Simulation summary

thermal atomic layer deposition of NiSi on the Ni/Si-terminated (111) surface of NiSi by sequential exposure to Ni(acac)2 and Si₂H₆, doses: 10 Pa for 2 s then 100 Pa for 10 s, with 5 s purges, acac: acetylacetonate by a mean-field microkinetic model on rev-vdW-DF2 (worse than guessing on published processes) (remark: this model missed its lab check; growth from the precursor alone may be false; the model has no sink for the precursor's carbon, so any that stays limits growth; saturation is unsure, as dense layers rebuild the surface; no growth of NiSi, with solid SiO2 favoured; that may be false, as this functional puts deposition too far uphill) => net Ni loading per cycle at T = 100 °C 0.00 atoms/nm², net Si loading per cycle at T = 100 °C 0.00 atoms/nm²
thermal ALD process for NiSi₂ with Ni(CH₂CHCH₂)₂ as the first precursor and Si₂H₆ as the second reactant on Si-terminated NiSi₂(111), doses: 10 Pa for 2 s then 100 Pa for 10 s, with 5 s purges by a mean-field microkinetic model on RPBE//rev-vdW-DF2 (worse than guessing on published processes) (remark: this model missed its lab check; growth from the precursor alone may be false; the model has no sink for the precursor's carbon, so any that stays limits growth; saturation is unsure, as dense layers rebuild the surface; no growth of NiSi2, with solid C favoured; that may be false, as this functional puts deposition too far uphill; not yet steady) => net Ni loading per cycle at T = 200 °C 0.039 atoms/nm², net Si loading per cycle at T = 200 °C 0.00 atoms/nm²
thermal Ni₂Si ALD with the precursor NiCl₂ followed by the co-reactant SiH₃N(CH₃)₂ on nickel-terminated δ-phase Ni₂Si(100) (lattice constants b < a < c), doses: 10 Pa for 2 s then 100 Pa for 10 s, with 5 s purges by a mean-field microkinetic model on optB88-vdW//rev-vdW-DF2 (worse than guessing on published processes) (remark: this model missed its lab check; growth from the precursor alone may be false; some by-products' volatility is assumed; saturation is unsure, as dense layers rebuild the surface; self-limited growth, off the film's composition, with solid C favoured; the amount may depend on the film's assumed reach) => net Ni loading per cycle at T = 100 °C 12 atoms/nm², net Si loading per cycle at T = 100 °C 24 atoms/nm², net Ni loading per cycle at T = 200 °C 26 atoms/nm², net Si loading per cycle at T = 200 °C 51 atoms/nm²